We ran WC on Co4Ga3Pb (P4/mmm, tetragonal) and found that its calculated band gap is 0.00 eV.
We ran AM05 on ordered In0.25Ga0.75As0.25P0.75 (Amm2, orthorhombic) and found that its calculated band gap is 0.57 eV.
We ran HSE06 on CaMgGa2Al (I-4m2, tetragonal) and found that its calculated band gap is 0.00 eV.
We ran LDA on CrMn2Co (Fm-3m, cubic) (remark: doubtful) and found that its calculated band gap is 0.00 eV.
As measured, unstrained Bi2Sn2O7 (phase not stated) has an optical gap of 2.75 eV (Tauc plot, hydrothermal powder, UV-vis diffuse reflectance). We ran r2SCAN on pyrochlore Bi2Sn2O7 (Fd-3m) (+2% uniaxial strain along [110], other dimensions held) and found that its calculated band gap is 3.08 eV.
We ran PBEsol on Pd6NiBi (P4/mmm, tetragonal) and found that its calculated band gap is 0.00 eV.
We ran HSE06 on orthorhombic CaZrO3 (Pnma) (+1.6% uniaxial strain along [010]) and found that its calculated band gap is 5.61 eV.
Experimentally, S (Fddd) at ambient pressure has a band gap of 2.65 eV (298 K). We ran HSE06+D3 on sulfur (P21/c, monoclinic) (under an applied pressure of 3 GPa) and found that its calculated band gap is 3.02 eV.
We ran PBEsol on LiYNiSn (F-43m, cubic) and found that its calculated band gap is 0.46 eV.
We ran HSE06 on CaRuC (P4/nmm, tetragonal) (under an applied pressure of 1.5 GPa) and found that its calculated band gap is 0.00 eV.
When PdNi2BiIn6 (Pm, monoclinic) is calculated with r2SCAN, the calculated band gap is 0.00 eV.
We ran HSE06 on magnesium hexafluorostannate (Fm-3m, cubic) and found that its calculated band gap is 7.48 eV.
When MgZrSe2 (P63/mmc, hexagonal) is calculated with SOGGA11, the calculated band gap is 0.22 eV.
When MnNi5 (Cmmm, orthorhombic) is calculated with PBEsol, the calculated band gap is 0.00 eV.
When GeCl2Br2 (C2/c, monoclinic) (under an applied pressure of 1.5 GPa) is calculated with MVS, the calculated band gap is 4.40 eV.
When ordered CaMg0.5Hg0.5Sb2 (I-4m2, tetragonal) is calculated with SOGGA, the calculated band gap is 0.00 eV.